First-principles data

formula & space group & case & functional & remark & ²⁹Si a$_{iso}$ [MHz] & A$_{dip}$(²⁹Si) (A∥ = A$_{iso}$ + 2A_dip) [MHz] \\
\hline
4H-SiC & - & B$_\text{Si}$-C$_\text{Si}$, 4H polytype, charge 0, spin 1/2, on the quasi-cubic site of Si and the quasi-cubic site of Si, about C1 symmetry, nucleus: Si with 4 C at 1.86 to 1.92 Å, 1.92 Å from the atom with the most spin & HSE06 hybrid DFT & the isotropic part lacks core polarization & 31.1 & 1.42 \\
HfSiO4 & I41/amd & Y on Hf's site, charge 0, spin 1/2, about C1 symmetry, nucleus: Si with 4 O at 1.61 to 1.66 Å, 2.91 Å from the atom with the most spin & PBEsol on HSE06 geometries & the defect's images may have set the spin's place; the isotropic part lacks core polarization & 10.8 & -0.44 \\
beta-Si$_3$N$_4$ & - & Hf$_\text{Si}$-Hf$_\text{Si}$, charge -1, spin 1/2, about C1 symmetry, nucleus: Si with 4 N at 1.66 to 1.74 Å, 3.06 Å from the atom with the most spin & HSE06 hybrid DFT & the isotropic part lacks core polarization & -45.1 & -2.32 \\
diamond cubic Si & Fd-3m, cubic & Pt$_\text{Si}$-Na$_\text{i}$, charge 0, spin 1/2, about C1 symmetry, nucleus: Si with 4 Si at 2.33 to 2.36 Å, 3.96 Å from the atom with the most spin & HSE06 hybrid DFT & the ground state is unsure; the isotropic part lacks core polarization & -20.4 & -3.74 \\
alpha-quartz SiO$_2$ & - & Hg$_\text{Si}$, charge -1, spin 1/2, about C2 symmetry, nucleus: Si with 4 O at 1.58 to 1.64 Å, 3.38 Å from the atom with the most spin, mean of 2 alike & r2SCAN on HSE06 geometries & the isotropic part lacks core polarization & 7.60 & -1.24 \\
cubic Y2O3 & Ia-3 & Al on Y's site next to Si on Y's site, charge 0, spin 1/2, on the Y site with 6 O at a mean 2.28 Å and the Y site with 6 O at a mean 2.28 Å, about C1 symmetry, nucleus: Si with 4 O at 1.66 to 1.69 Å, part of the defect, 3.81 Å from the atom with the most spin & HSE06 hybrid DFT & this charge is never the stable one; the isotropic part lacks core polarization & -18.4 & -0.68 \\
sinoite (Si$_2$N$_2$O) & - & B$_\text{Si}$-O$_\text{N}$, charge -1, spin 1/2, about C1 symmetry, nucleus: Si with 1 O at 1.61 Å and 3 N at 1.73 to 1.74 Å, 2.74 Å from the atom with the most spin & HSE06 hybrid DFT & this charge is never the stable one; the isotropic part lacks core polarization & -20.8 & -0.90 \\
zinc-blende SiGe & F-43m & vanadium (V, which isn't a vacancy) on Si's site, an ordered alloy, charge -1, spin 1, about Td symmetry, nucleus: Si with 4 Ge at 2.39 to 2.41 Å, 3.94 Å from the atom with the most spin, mean of 12 alike & PBEsol on HSE06 geometries & the isotropic part lacks core polarization & -16.1 & -0.20 \\
ZrSiO$_4$ & I4$_1$/amd, tetragonal & H$_\text{i}$-H$_\text{i}$, charge +1, spin 1/2, about C1 symmetry, nucleus: Si with 4 O at 1.60 to 1.69 Å, 3.87 Å from the atom with the most spin & HSE06 hybrid DFT & this charge is never the stable one; the isotropic part lacks core polarization & -7.70 & -0.49 \\
θ-Al$_2$O$_3$ & - & Mg$_\text{Al}$-Si$_\text{Al}$, charge -1, spin 1/2, on the Al site with 4 O at a mean 1.77 Å and the Al site with 6 O at a mean 1.93 Å, about C1 symmetry, nucleus: Si with 4 O at 1.68 to 1.77 Å, part of the defect and with the most spin & DD-PBE0 on HSE06 geometries & this charge is never the stable one; the isotropic part lacks core polarization & -668 & -37.5 \\